{"compound": "indium zinc oxide (amorphous, 1 In per 2 Zn)", "system": "Zn atom (bonded to 4 O; 2.43 Å from the defect) at interstitial H (charge -1; as a hydroxyl; nearest metals Zn at 2.4 Å, Zn at 2.4 Å, Zn at 2.4 Å, Zn at 2.4 Å and In at 2.5 Å)", "method": "HSE06 on r²SCAN geometries", "remark": "such values missed their lab check; a learned potential made the glass; it may ionize in a larger cell; metals trap two of the electrons, and in HSE06 such forms are almost never as stable as charge +1", "⁶⁷Zn NQCC (C_Q) [MHz]": 22.1}
{"compound": "acetic acid adsorbed on GaN(0001), with three F for every four top Ga atoms", "system": "0.95 intact molecules per nm²", "method": "r²SCAN+rVV10", "remark": "not checked against measurements; the slab has an unscreened polarization field; a bond of the surface opens", "ΔE_ads (negative means binding) [eV]": -2.29}
{"compound": "elementary step MoF6* → MoF5* + F* on NH-covered Mo(321) with 10.8 preadsorbed NH per nm²", "system": "surface cell area 1.11 nm²", "method": "optB88-vdW//rev-vdW-DF2", "remark": "the same calculation in rev-vdW-DF2 missed its lab check on clean surfaces' barriers; the layer rearranges into a higher form than its reference, and a lower one may exist; further bonds break past the saddle", "transition-state energy relative to the adsorbed reactant [eV]": 1.23, "TS energy vs. gas-phase reactant [eV]": -1.53}
{"compound": "In-Ga-Zn oxide (amorphous, 1:3:2 metal atomic ratio)", "system": "O atom (bonded to 1 In and 2 Zn at 1.83 to 2.08 Å), sample 8, generated by quenching, no defect introduced", "method": "HSE06 on r²SCAN geometries", "remark": "such values missed their lab check; a learned potential made the glass", "C_Q(¹⁷O) [MHz]": 5.35}
{"compound": "BAs (F-43m) at a substitutional Ge doping level of 5.7×10²⁰ cm⁻³ (B-site dopant fraction x = 1.56%)", "system": "regularly spaced neutral dopants, constrained to the pristine r2SCAN cell, no SO coupling", "method": "LAK on r²SCAN geometries", "remark": "the same calculation in HSE06 missed its lab check", "computed shift in band-gap energy when the undoped host is given as many electrons, balanced by a uniform positive background charge [eV]": -0.004, "electron optical effective mass (undoped host, same electron concentration, jellium background) [m₀]": 0.335, "bare plasma frequency ω_p of the dopant-free host with equally many electrons in jellium [eV]": 1.53}
{"compound": "heterobilayer of HfSSe over GaSe, AbbA CbA stacked, with the HfSSe layer's S, Hf and Se planes in that order going up", "system": "stacking written from the bottom layer up, anion sites capitalized, lattice mismatch fully accommodated by strain", "method": "r²SCAN+rVV10", "remark": "not checked against measurements", "relative stacking energy (AbbA BaC set to zero) [meV per unit cell]": -9.16, "d_int (distance between the layers' facing atomic planes) [Å]": 3.155, "electrostatic potential jump from the vacuum below to the vacuum above [mV]": -71.3, "frequency of the shearing vibration between rigid layers [cm^-1]": 13.9, "interlayer breathing frequency ω_LB in the rigid-layer model [cm^-1]": 26.3, "electron transfer from the bottom layer to the top layer [×10¹² cm⁻²]": 0.08}
{"compound": "hydroxylated hexagonal La2O3(0001) (10.0 OH/nm²)", "system": "surface O atom (bonded to 3 La, and to Al of the adsorbate; 0.3 Å below the adsorbate-free surface's top heavy atom; one of 2 alike) beside the adsorbed product of the step O-H* + O-AlEt2* → (O)2AlEt* + C2H6 (earlier: AlEt3 monomer binds at O-H and loses Et as C2H6), coverage 0.83 × 10¹⁴ cm⁻²", "method": "r²SCAN on r²SCAN+rVV10 geometries", "remark": "one of several forms of this termination; the surface is metastable, as it has a lower form; the product may have lower forms; a little less sure, as it converged slowly", "Bader charge of O with the core hole (hole charge included) [e]": -0.89}
{"compound": "amorphous Al2O3 capacitor with TaN(001) electrodes and 4.8 excess O atoms per nm²", "system": "Ta atom (bonded to 1 O at 1.77 Å and 5 N at 2.12 to 2.38 Å; bonded to the added O; in the electrode's outer plane) at interstitial O (2.0 Å into the amorphous Al2O3 from the electrode's outer plane) in a stack", "method": "r2SCAN meta-GGA", "remark": "one small model of the interface; the stack has a lower, rebuilt form; includes a wider rearrangement of the stack; atoms move off their sites", "ground-state Bader charge of Ta [e]": 2.50}
{"compound": "interstitial Co in amorphous TiSi2O6", "system": "q = +2, midgap Fermi level, mean over the most stable site in each supercell", "method": "r2SCAN meta-GGA", "remark": "not checked against measurements; a learned potential made the glass; the glass settled further in some cells", "E_sol vs. bulk Co [eV]": 0.07, "insertion energy relative to an isolated Co atom [eV]": -4.55}
{"compound": "In-Ga-Zn oxide (amorphous, 10:1:1 metal atomic ratio)", "system": "O atom (bonded to 3 In; to 4 In without the defect; 2.38 Å from the defect) at an O vacancy (charge +2; the missing O was bonded to 4 In; nearest metals In at 2.1 Å, In at 2.2 Å, In at 2.5 Å, In at 2.6 Å and Zn at 3.4 Å)", "method": "r2SCAN meta-GGA", "remark": "such values missed their lab check; a learned potential made the glass", "C_Q(¹⁷O) [MHz]": 5.02, "asymmetry parameter η of the electric field gradient tensor": 0.38}
{"compound": "polar orthorhombic (Pca21) ZrO2 with Y on 3.12% of the cation sites and V on 3.12% of the cation sites", "system": "no applied stress, one quasirandom Zr30YVO64 supercell, lowest-energy route found for polarity inversion of 32 f.u., path unconstrained", "method": "r²SCAN+rVV10", "V_TS per cation [Å3]": 34.11, "computed E_gap (at the transition state) [eV]": 2.5}
{"compound": "amorphous In-Ga-Zn oxide (In:Ga:Zn = 3:2:1)", "system": "In atom (bonded to 6 O; to 7 O without the defect; 2.96 Å from the defect) at interstitial H (charge +1; as a hydroxyl; nearest metals Ga at 2.4 Å, In at 2.5 Å, In at 2.8 Å, In at 2.9 Å and In at 3.0 Å)", "method": "r2SCAN meta-GGA", "remark": "not checked against measurements; a learned potential made the glass; without the cell's charged background, about 0.2 eV higher per unit of positive charge; with the core hole its sign may differ", "ΔE_B(In 1s, initial state) with respect to the pristine-film In average [eV]": 0.48, "defect-induced initial-state shift in the In 1s binding energy of the same atom [eV]": 0.18}